{"compound": "Rh2AgSi", "space_group": "P4/mmm", "system": "(110) surface, 4.0 Å film", "method": "HSE06", "remark": "doubtful: it includes the strain energy of another functional's geometry", "surface energy γ [J m⁻²]": 1.6}